Simulation summary

[r2SCAN+rVV10] Ta₂NiS₄ in P3̄m1, 2D sheet, 2-layer slab (remark: doubtful): orbital moment of the most magnetic element = 0.056 μB
[r²SCAN] MoReS2Te2 in Imm2, neutral S-on-Re antisite defect, 24-atom cell: electronic density of states near the Fermi level (within about 0.4 eV) = 0.363 states/eV per atom